Calculated properties

V<sub>2</sub>Pt<sub>3</sub> [Immm]; r2SCAN; volume 14.3 Å³/atom
NiCuZn<sub>2</sub>Se<sub>4</sub> [I-42m]; PBEsol; volume 20.6 Å³/atom
NiIr3Ga4 [Im-3m]; PBEsol; volume 13.5 Å³/atom
TaPtTe<sub>5</sub> [Cmcm], +3% biaxial strain parallel to (010); r2SCAN+D3(BJ); volume 29.1 Å³/atom